{"formula": "beta-trisilicon tetranitride", "case": "Hf substituting for Si paired with P substituting for Si, charge +1, atom: Hf with 5 N at 1.98 to 2.78 Å, part of the defect", "xc": "r2SCAN", "Hf Bader charge q (ground state) [e]": 2.32}
{"formula": "(0001) surface of ruthenium with every fcc hollow occupied by one hydrogen atom", "case": "Hf atom (in C16H41HfN4, which has no bond to the surface; bonded to 4 N) of reacted Hf(NEt2)4 (turned into C16H41HfN4 (with H from the slab, with no bond to the surface)), adsorbed at an areal density of 0.63/nm²", "xc": "r²SCAN on r²SCAN+rVV10 geometries", "remark": "other products may be lower", "ground-state QTAIM charge of Hf [e]": 2.29}